Simulation summary

When a Si atom (in SiH2; bonded to 2 H, and to 2 Si and Ni of the surface) of reacted SiH3 (split into SiH2 (on Ni and Si) and H (on Si)) on pristine NiSi(010) in the Pnma setting with b as the smallest lattice parameter (coverage 0.89 per nm²) is calculated with RPBE ΔSCF on r2SCAN+rVV10 geometries (remark: its lab check passed, but had no case like this; the thin slab distorts; the surface is metastable, as it has a lower form; other products may be lower), the binding energy Eb of the silicon 2p3/2 level with respect to the Fermi energy after calibration to one experimental line is 99.50 eV and the ΔBE(Si 2p3/2) vs. the substrate peak is -0.17 eV. When SiFI2 adsorbed on Co/Si-terminated CoSi(100) is calculated with RPBE//rev-vdW-DF2 (remark: the same calculation in rev-vdW-DF2 missed its lab check; some starts fell apart, so it may be short-lived), the ΔEf [HF(g)/SiH4(g)/HI(g)/H2(g) reference] is -3.54 eV. When orthorhombic Pca2₁ Hf0.5Zr0.5O2 ((001) film at -2% biaxial strain, one quasi-random Hf16Zr16O64 cell, uniform polarization reversal through the tetragonal structure) is calculated with DFT (r2SCAN) (remark: not checked against measurements), the energy barrier to polarisation reversal, ΔEb is 65.6 meV per formula unit and the spontaneous polarization Ps (half the switched charge along c) is 58.9 μC/cm². We ran r2SCAN+rVV10 on the etch step *ReF2 + *F → ReF3(g) (the Re is an adatom, and takes F from the terrace) on F-covered Re(0001) (3.8 F atoms per nm² on the terrace) (1.05 nm² cell) (remark: not checked against measurements; a structure isn't fully relaxed; the open-shell product is less sure) and found that its energy of the desorbed gaseous product relative to its adsorbed state is 5.03 eV. We ran PBEsol on HSE06 geometries on interstitial O in alpha-quartz SiO2 (P3221) (charge -1, spin 1/2, about C1 symmetry, nucleus: Si with 5 O at 1.64 to 1.80 Å, 1.7 Å from the atom with the most spin) and found that its spin-up minus spin-down electron count in the atom's Voronoi cell is -0.008 electrons. We ran ωB97M-V/C-PCM//B3LYP-D4 on aqueous Ge-Sn scission with HF2⁻ as the etching species (Ge(OH)3-SnH3 cluster for GeSn) (3 further explicit waters, etchant at 1 mol/L, associative path) (remark: this method missed its lab check) and found that its ΔG‡ at 25 °C (maximum rise in G from the reactants or any prior minimum) is 92.3 kJ mol⁻¹ and its decadic logarithm of the Eyring–Polanyi rate per bond in s⁻¹ at 25 °C with etchant at 1 mol dm⁻³ is -3.4. When an In atom (neighbours O at 2.03, 2.13, 2.16, 2.22 and 2.29 Å; nearest metal Zn at 3.07 Å; 2.91 Å from the defect) at interstitial H (charge +1; as a hydroxyl; nearest metals Zn at 2.4 Å, Zn at 2.4 Å, In at 2.6 Å, Zn at 2.7 Å and In at 2.9 Å) in amorphous InGaZnO4 quenched at 3 K/ps is calculated with LAK on r2SCAN geometries (remark: such values missed their lab check, which had only other elements; a learned potential made the glass), the nuclear quadrupole interaction constant C_Q(¹¹⁵In) is -257 MHz and the EFG asymmetry parameter η is 0.62. When the point defect W_Ge in alpha-quartz germanium dioxide (with the pure elements as reservoirs) is calculated with rev-vdW-DF2 with HSE06 band edges (remark: not checked against measurements), the defect formation energy with EF halfway between the VBM and CBM is -1.44 eV and the preferred defect charge q with the electron chemical potential at mid-gap is 2 e. When the etch step *NbCl3 + *Cl → NbCl4(g) (the Nb is an adatom, and takes Cl from the terrace) on Nb(110) with 3.3 Cl per nm² on its terrace (1.23 nm² cell) is calculated with r2SCAN+rVV10 (remark: not checked against measurements), the energy change of the surface reaction up to the adsorbed products, without desorption is 0.19 eV. When a Ga atom (with a share of the trapped electrons; neighbours O at 1.91, 1.94, 1.96 and 2.17 Å; nearest metal Ga at 2.96 Å; 1.65 Å from the defect) at an O vacancy (charge 0; the missing O was bonded to 3 Ga; nearest metals Ga at 1.5 Å, Ga at 1.7 Å, Ga at 2.3 Å, Ga at 3.1 Å and Zn at 3.1 Å) in non-crystalline In–Ga–Zn oxide with [In]:[Ga]:[Zn] = 1:4:1 is calculated with r2SCAN ΔSCF (remark: not checked against measurements; a learned potential made the glass), the EB(Ga 2p) − ⟨EB(Ga 2p, defect-free film)⟩ is -0.14 eV. When the reaction SiClCH3* → CH3* + SiCl* on Si-terminated NiSi2(111) is calculated with harmonic transition-state theory on optB88-vdW//rev-vdW-DF2 (remark: the same calculation in rev-vdW-DF2 missed its lab check on barriers), the 200 °C forward rate constant, log10(k/s⁻¹) is -1.8, the 300 °C forward rate constant, log10(k/s⁻¹) is 0.7, the 400 °C forward rate constant, log10(k/s⁻¹) is 2.4 and the base-10 logarithm of the per-site reverse rate constant in s⁻¹ at 300 °C and unit coverages is -0.7. When H on C's site in C (Fd-3m) (charge +1, H relaxed off the site, no free-carrier scattering, 1e20 defects/cm³) is calculated with PBEsol (partly with r2SCAN force constants) + T-matrix and Boltzmann transport (remark: the same calculation in r2SCAN missed its lab check on dopants that give free carriers; from a small supercell, whose images affect the defect strongly), the kL (T = 200 K) is 1350 W/(m·K), the kL (T = 400 K) is 522 W/(m·K) and the kL (T = 600 K) is 416 W/(m·K). We ran r2SCAN on r2SCAN+rVV10 geometries on one He atom in amorphous Si4O5N2 (at one cell's lowest site, centred 2.78 Å from the nearest atom of the undisturbed glass, closest contact He to O 2.80 Å) (remark: not checked against measurements; a learned potential made the glass) and found that its E_sol (vs. free gas, < 0 if bound) is 0.02 eV. We ran r2SCAN+rVV10 on a surface W atom (bonded to H and 10 W, and to C of the adsorbate; level with the adsorbate-free surface's top heavy atom; one of 3 alike) beside reacted AlMe3 (split into CH3Al (on W) and 2 × CH3 (on W)) on bare W(110) surface (coverage 0.88 per nm²) (remark: other products may be lower) and found that its W–H bond length is 2.21 Å, its shortest W–W bond is 2.70 Å, its d_max(W–W) is 3.14 Å and its d(W–C_ads) is 2.43 Å. When atomic O adsorbed on hydroxylated monoclinic ZrO2(-111), with 4.5 bridging OH per nm² (coverage 0.75 per nm²) is calculated with rev-vdW-DF2//r2SCAN+rVV10 (remark: not checked against measurements; a bond of the surface opens), the adsorption energy, negative when adsorption is favourable is -2.92 eV and the adsorption energy with respect to 1/2 O2(g) is 0.16 eV. When AlN:Sc (33.3 cat%), layered hexagonal structure with the layers fixed flat (clamped to the wurtzite phase's (0001) plane at -3% biaxial strain, one quasi-random Al32Sc16N48 cell) is calculated with r2SCAN+rVV10 (remark: not checked against measurements), the ΔE vs. wurtzite film is 467.8 meV per formula unit. We ran r2SCAN + SOC + Boltzmann transport with a constant mean free path on Li2AgAl (F-43m, #216) (r2SCAN structure) (remark: the same calculation in r2SCAN missed its lab check) and found that its weak-field ordinary Hall coefficient at 295 K is 0.613 ×10⁻¹⁰ m³/C. When substoichiometric polar Pca2_1 HfO2 with uncompensated oxygen vacancies occupying 1.56% of the O sublattice ((001) film at -2% biaxial strain, Hf32O63 cell, lowest unconstrained path found for polarization reversal in 32 formula units) is calculated with DFT (LDA) (remark: not checked against measurements; a path that begins at a vacancy wasn't tried), the energy barrier to polarisation reversal, ΔEb is 34.7 meV per formula unit. We ran LAK with a full core hole on r2SCAN geometries on an O atom (neighbours Zn at 1.97 Å (which has 4 O), Zn at 2.01 Å (5 O), Zn at 2.05 Å (5 O), In at 2.10 Å (6 O)) in amorphous In-Ga-Zn oxide (In:Ga:Zn = 1:3:6) (defect-free, quenched sample 1, 1 eV broadening, energy scale calibrated to ZnO's measured peak) (remark: such values missed their lab check; a learned potential made the glass) and found that its O K-edge onset energy (σ = 0.25 Mb) is 531.71 eV, its E_centroid (O K-edge XAS, 528–548 eV) is 538.68 eV, its O K-edge NEXAFS peak position (1st of 3) is 534.4 eV, its O K-edge photoabsorption peak location (no. 2 of 3) is 538.7 eV and its oxygen K-edge NEXAFS peak position (3rd peak out of 3) is 545.7 eV. When a C atom (bonded to 3 H and Si; one of 3 alike) of intact adsorbed SiMe3(OEt) on amorphous HfO2 with 6.7 OH per nm² (coverage 0.84 per nm²) is calculated with r2SCAN+rVV10 (remark: one small patch, and a learned potential made the glass), the min. C-H bond distance is 1.09 Å, the maximum C–H bond length is 1.10 Å, the C–Si bond length is 1.86 Å and the height h above the top non-H atom of the adsorbate-free slab is -0.1 Å. When gaseous Ta(OH)4 (name: tetrahydroxotantalum) is calculated with ωB97M-V without VV10//ωB97X-D3(BJ), the dipole moment is 0.06 D. We ran ωB97M-V//PBE0-D3(BJ) on the gas-phase reaction As(NMe2)3 + H2O → As(NMe2)2(OH) + HNMe2 (remark: not checked against measurements) and found that its reaction enthalpy change, ΔH_rxn (298 K) is -18.7 kJ mol⁻¹, its reaction Gibbs free energy at 298 K and 1 bar is -28 kJ mol⁻¹, its reaction Gibbs free energy at 500 K and 1 bar is -35 kJ mol⁻¹ and its reaction Gibbs free energy at 700 K and 1 bar is -42 kJ mol⁻¹. When antipolar orthorhombic (Pbca) ZrO2 with Be on 6.25% of the cation sites and compensating vacancies on 3.12% of the O sites (stress-free, one quasi-random Zr30Be2O62 cell) is calculated with HSE06 on r2SCAN+rVV10 geometries (remark: not checked against measurements), the computed bandgap energy (counting any defect levels) is 5.22 eV. We ran HSE06 ΔSCF on an O atom (bonded to 1 Ge at 1.85 Å and 2 Al at 1.89 to 1.90 Å; 1.3 Å into the amorphous Al2O3 from the interface) in a stack of Ge(001) with an overlayer of Al2O3 (remark: atoms' shifts narrowly missed their lab check; one small model of the interface) and found that its O 1s BE shift (reference: mean peak position inside the amorphous Al2O3 film) is -0.29 eV.